hybrid DFT (HSE06) run on rubidium potassium cadmium hydride (Rb₂KCdH₅) (space group I4/mcm) finished: theoretical E_gap = 4.18 eV
hybrid DFT (HSE06) run on rubidium manganese iron chloride (RbMnFeCl₅) (space group C2/c) finished: theoretical minimum direct energy gap = 3.59 eV
DFT (r2SCAN) run on La₆Fe₂Au intermetallic (space group Immm) finished: La 5d contribution to N(EF) in states per eV per La atom = 0.77, La 4f contribution to N(EF) in states per eV per La atom = 0.085, Fe 3d contribution to N(EF) in states per eV per Fe atom = 0.60, Au 5d contribution to N(EF) in states per eV per Au atom = 0.049
DFT (r2SCAN) run on lanthanum scandium tin oxide (La₂ScSnO) (space group P4/mmm) finished: density of states at the Fermi energy including spin-orbit interaction = 0.50 per eV per atom
DFT (r2SCAN) run on Mn₃Pt₄Ga intermetallic (space group I4/mmm) finished: first-neighbor distance r(Mn–Pt) = 2.68 Å, first-neighbor distance r(Pt–Ga) = 2.68 Å
DFT (r2SCAN) run on vanadium chromium silicide (VCrSi₄) (space group C2/m) finished: ρλ product along the least favorable axis = 28.5 ×10⁻¹⁶ Ω m²
DFT (r2SCAN) run on Zr₄Fe₂In₅ intermetallic (space group P2/m) finished: main component Vzz of the EFG tensor at Fe = -3.53 ×10²¹ V/m², ηQ(Fe) = 0.23
hybrid DFT (HSE06) run on BaSiTe₃ (space group P1̄) finished: theoretical E_gap = 1.56 eV
DFT (r2SCAN) run on Mg3NiRu2Sn3 (space group P-62m), 99Ru Mössbauer spectrum finished: δ(Ru) relative to metallic Ru = -0.65 mm/s, ruthenium nuclear quadrupole coupling e²Qq = 0.45 mm/s, main component Vzz of the EFG tensor at Ru = 5.77 ×10²¹ V/m², ηQ(Ru) = 0.00
r2SCAN+rVV10 run on lithium barium gold selenide (LiBaAuSe₂) (space group Cmme) finished: average volume per atom = 24.8 Å3/atom
DFT (r2SCAN) run on potassium actinium chromium oxide (KAcCr₂O₈) (space group P3̄m1) finished: ΔEf = -2.38 eV per atom
DFT (r2SCAN) run on Sc₃NiIr₂ intermetallic (space group P4/mmm) finished: ΔEf = -0.91 eV per atom